Calculated properties

formula, space group, system, theory, result
ErWC2, Pnma, -, "r²SCAN, from the Fermi surface", mean plasma energy ħω_p 3.32 eV
Th2PbC, R-3m, -, "Eliashberg theory (on r²SCAN's linear response, with PBEsol's spin-orbit correction)", "Sommerfeld coefficient γ (r2SCAN, SOC-corrected where applicable) 9.53 mJ/(mol K²); superconducting transition temperature from anisotropic Eliashberg theory in r2SCAN, including any correction for spin-orbit coupling 3.5 K; dimensionless e-ph coupling constant 0.79; r2SCAN-based isotropic Migdal–Eliashberg critical temperature corrected for spin-orbit interaction where applicable 3.0 K; defect-free London length λL calculated with r2SCAN, including the spin-orbit correction if any 64 nm; ξ0 (clean limit, r2SCAN + any SOC correction) 133 nm"
Ca₃SbBO₃, P6₃/mmc, "gap: G0W0, wavelength: 589, thickness: 500", "r²SCAN with independent particles and G0W0's gap, at 589 nm", refractive index n at 589 nm (below the direct band gap) 2.28; birefringence at 589 nm (if below the direct band gap) 0.075
V₂NaO₄, Pmmn, -, HSE, heat of formation -2.52 eV atom⁻¹
ZrGe₇O₁₆, Immm, -, HSE, net magnetization 0.00 μB/atom
PdHf₄C₃, P6₃/mmc, temperature: 300, r²SCAN, "proportion of heat-carrying phonon scattering due to four-phonon interactions in an r2SCAN BTE calculation at 300 K 8.6 %; mean free path above which phonons carry half of the heat at 300 K (Boltzmann transport, r²SCAN) 20.2 nm"
NiTa₂As (012), P2₁/m, ISPIN = 1, r²SCAN, WF 4.32 eV
Pd₃S₂ (01-12), R32, -, r²SCAN, surface energy σ 0.62 J m-2